Crystal, System, Functional, Remark, Result
Be-for-W substitution in amorphous WN, mean over sites, PBEsol on r2SCAN geometries, not checked against measurements; a learned potential made the glass; only 1 site gave a value; sites were chosen for an easy hop of the host's atom, barrier to hop into a neighbouring W vacancy 0.29 eV
the first transition state in the aqueous cleavage of the Ge-F bond of Ge(OH)3-F by H2O2 (keeping its O-O bond), "3 further explicit waters, etchant at 1 mol/L, associative path; at this point: Ge-O forms", ωB97M-V/SMD//B3LYP-D4, -, Ge-F Wiberg bond order (bond to the leaving group) 0.61; intrinsic atomic orbital charge on the central Ge 1.84 e; intrinsic atomic orbital charge on the leaving F -0.58 e; Ge-O Wiberg bond order (forming bond) 0.07